r²SCAN predicts that an O atom (neighbours Ga at 1.84 Å (which has 4 O), Zn at 1.88 Å (4 O), Ga at 1.91 Å (5 O); 3.22 Å from the defect) at interstitial H (charge -1; as H on metal; nearest metals Zn at 1.9 Å, In at 1.9 Å, Ga at 2.6 Å, In at 2.8 Å and Zn at 2.8 Å) in amorphous oxide with a metal composition of In:Ga:Zn = 1:3:2 (remark: such values missed their lab check; a learned potential made the glass; usually not the lowest form at this charge; includes a lasting rearrangement of the glass) has a C_Q(¹⁷O) of 5.22 MHz and an asymmetry ηQ of the quadrupole coupling tensor of 0.53.
r²SCAN+rVV10 predicts that OH adsorbed on bare W(110) (coverage 0.88 per nm², intact) has a q_ads (Bader, net) of -0.67 e, a ΔΦ of -0.45 eV and an adsorbate spin magnetic moment from Hirshfeld partitioning (absolute value) of 0.00 μB.
PBEsol ΔSCF on r²SCAN+rVV10 geometries gives a surface C atom (bonded to 4 Si; 2.3 Å below the surface's top heavy atom; one of 12 alike) of (0001) face of SiC (4H polytype) bearing one OH per uppermost Si atom (remark: an idealized termination) a binding energy Eb of the carbon 1s level with respect to the vacuum level on a scale anchored to one measured peak of 287.82 eV and a C 1s core-level shift with respect to the substrate line of -0.05 eV.
optB88-vdW//r²SCAN+rVV10 predicts that the reaction Hf(NO3)4 → HfN4O12* (with its ring open) at a full inhibitor layer of acetylacetone (enol) (bound by Hacac → C5H7O2* + ½ H2; 2.7 per nm²) on bare (111) face of copper (lateral cell area: 1.48 nm²) (remark: not checked against measurements; the inhibitors move aside, over an unknown barrier) has a transition-state energy referenced to the reactants at infinite separation of -1.53 eV, an activation energy from the adsorbed state of 0.08 eV and a reaction energy before product desorption, relative to the separated reactants of -2.96 eV.